According to HSE06 hybrid DFT, NdPa2O6 [#164] has a ρ of 9.46 g/cm^3 and an E_compound − E_competing phases of 15 meV per atom.
According to r²SCAN+rVV10, Cs2Hg3Se4 [Ibam] has a ρ of 6.79 g/cm^3, an E_compound − E_competing phases of -35 meV per atom and a cohesive energy (E_coh) of 2.36 eV atom⁻¹. In experiments on Cs2Hg3Se4 (Ibam), the density is 6.83 g/cm³ (orthorhombic, X-ray density).
According to r2SCAN meta-GGA, ordered ScSb0.5P0.5 [#166] has a ρ of 4.61 g/cm^3, an E_compound − E_competing phases of 35 meV per atom, a cohesive energy (E_coh) of 4.87 eV atom⁻¹ and a N(E_F) of 0.18 per eV per atom.
According to r2SCAN meta-GGA, Fe2CuGe2 [#51] has a ρ of 7.88 g/cm^3, an E_compound − E_competing phases of 52 meV per atom, a cohesive energy (E_coh) of 4.19 eV atom⁻¹ and a N(E_F) of 0.28 per eV per atom.
According to r2SCAN meta-GGA, HfNi3Si2 [#12] has a ρ of 8.87 g/cm^3, an E_compound − E_competing phases of 14 meV per atom, a cohesive energy (E_coh) of 5.67 eV atom⁻¹ and a N(E_F) of 0.46 per eV per atom.
At the r²SCAN+rVV10 level, Sb3O2Se3 [#139] shows a ρ of 6.30 g/cm^3, an E_compound − E_competing phases of 142 meV per atom and a cohesive energy (E_coh) of 3.40 eV atom⁻¹.
At the r2SCAN meta-GGA level, Ir4Al [#87] shows a ρ of 18.75 g/cm^3, an E_compound − E_competing phases of 87 meV per atom, a cohesive energy (E_coh) of 6.75 eV atom⁻¹ and a N(E_F) of 0.83 per eV per atom.
According to r2SCAN meta-GGA, Mg31WC48 [#8] has a ρ of 2.91 g/cm^3, an E_compound − E_competing phases of 156 meV per atom and a cohesive energy (E_coh) of 5.18 eV atom⁻¹.
According to r2SCAN meta-GGA, TiIrPt2 [#123] has a ρ of 17.76 g/cm^3, an E_compound − E_competing phases of 18 meV per atom, a cohesive energy (E_coh) of 6.65 eV atom⁻¹ and a N(E_F) of 0.58 per eV per atom.
According to r²SCAN+rVV10, 2H-vanadium ditelluride has a ρ of 6.47 g/cm^3, an E_compound − E_competing phases of 136 meV per atom and a cohesive energy (E_coh) of 3.72 eV atom⁻¹.
According to r2SCAN meta-GGA, La2Pd5Ge2 [#166] has a ρ of 9.22 g/cm^3, an E_compound − E_competing phases of 156 meV per atom, a cohesive energy (E_coh) of 4.73 eV atom⁻¹ and a N(E_F) of 0.67 per eV per atom.
At the r2SCAN meta-GGA level, NiRu3P2 [Pmc21] shows a ρ of 9.32 g/cm^3, an E_compound − E_competing phases of 113 meV per atom, a cohesive energy (E_coh) of 5.46 eV atom⁻¹ and a N(E_F) of 0.77 per eV per atom.
At the r2SCAN meta-GGA level, 14H-silicon carbide [#156] shows a ρ of 3.22 g/cm^3, an E_compound − E_competing phases of -300 meV per atom and a cohesive energy (E_coh) of 6.44 eV atom⁻¹. In experiments on SiC (6H, 15R and 3C mixture), the density is 3.22 g/cm³ (ceramic, hot-pressed, mixed polytypes). In experiments on SiC (phase not stated), the cohesive energy is 1230 kJ/mol (298 K, enthalpy of atomization at 25 C).
At the r2SCAN meta-GGA level, clinopyroxene CaZnGe2O6 [C2/c] shows a ρ of 4.82 g/cm^3, an E_compound − E_competing phases of 10 meV per atom and a cohesive energy (E_coh) of 4.99 eV atom⁻¹.
At the r²SCAN+rVV10 level, ordered Hg0.25Zn0.75Te [#121] shows a ρ of 6.36 g/cm^3, an E_compound − E_competing phases of 5 meV per atom and a cohesive energy (E_coh) of 2.41 eV atom⁻¹.
According to r²SCAN+rVV10, chalcopyrite cadmium tin phosphide [#122] has a ρ of 4.82 g/cm^3 and a cohesive energy (E_coh) of 3.14 eV atom⁻¹. Experimentally, it has a density of 4.85 g/cm³ (chalcopyrite, 298 K, X-ray).